Computed values

[HSE06 hybrid DFT] B-Nb2O5 [C2/c], interstitial H (remark: a lower state may be missing; the host's gap is unsure; not checked against measurements): (+/0) defect level above the top of the valence band = 3.66 eV, (+/0) defect level below the bottom of the conduction band = 0.52 eV
[r2SCAN-D4//ωB97X-D3(BJ)] gas-phase dissociative ionization e⁻ + HfMeCl3 → HfCl3⁺ + CH3 + 2 e⁻ (remark: not checked against measurements): 0 K thermochemical threshold energy = 10.97 eV